First-principles data

- Nb3MoCo8 in P3m1, neutral N interstitial, 36-atom cell: HSE06 electronic DOS in a window of about ±0.4 eV centered on the Fermi energy 0.426 states/eV per atom, spin polarization near EF 6.28 %, total spin moment ms of the cell 51.68 μB, maximum spin magnetic moment on a single atom 2.168 μB